DFT results

| compound | space group | functional | interband ε2 (0.5 eV) | interband ε2 (0.75 eV) | interband ε2 (1 eV) | interband ε2 (1.25 eV) | interband ε2 (1.5 eV) | interband ε2 (2 eV) |
|---|---|---|---|---|---|---|---|---|
| La3Ni4Ga4 | I-43m | r²SCAN | 54 | 35 | 25 | 30 | 36 | 23 |
| La4PtTe2S | P2/m | r2SCAN+rVV10 | 40 | 23 | 13 | 8.5 | 8.1 | 4.1 |